DFT results

orthorhombic TcK₂N₃ (Cmcm) / r2SCAN / distance to the next valence band 0.00 eV
CsLiCeTe3 (P21/m) / r2SCAN+rVV10 / distance to the next valence band 0.02 eV